{"compound": "Zr4SnS8", "space_group": "R-3m, No. 166", "system": "neutral native S interstitial (S_i), 26-atom supercell, elemental reference states", "method": "PET-OMat-S (machine-learned potential)", "energy of formation [eV]": 0.95}
{"compound": "ZnIn2SnO6", "space_group": "R3, No. 146", "method": "HSE", "theoretical largest energy gap near the Fermi level [eV]": 2.977, "theoretical highest occupied to lowest unoccupied eigenvalue gap [eV]": 2.977}
{"compound": "TaPbSeS", "space_group": "C2/m, No. 12", "method": "MACE-MPA-0 (machine-learned potential)", "formation enthalpy [eV per atom]": -0.77}
{"compound": "(11-20)-oriented KZnP surface", "space_group": "P63/mmc, No. 194", "system": "8.1 Å thick film", "method": "GGA-PBEsol", "electron affinity (EA) [eV]": 2.42}
{"compound": "Fr2TlTaO4", "space_group": "Imm2", "method": "HSE", "theoretical largest energy gap near the Fermi level [eV]": 4.792, "theoretical highest occupied to lowest unoccupied eigenvalue gap [eV]": 4.792}
{"compound": "r-BN", "space_group": "R3m", "lab value": "a = 2.504, c = 10.01 Å (r-BN)", "method": "r2SCAN+rVV10", "remark": "doubtful", "lattice constant c [Å]": 9.759}
{"compound": "(1 1 1)-oriented Rb2ReCl6 surface", "space_group": "Fm-3m, No. 225", "system": "11.5 Å thick film", "method": "HSE", "remark": "not the ground state", "surface energy σ [J/m²]": 0.06}
{"compound": "(1 0 0)-oriented Ni5Ga2Sb surface", "space_group": "I4/mmm, No. 139", "system": "3.7 Å thick film", "method": "r2SCAN+rVV10", "surface energy σ [J/m²]": 1.71}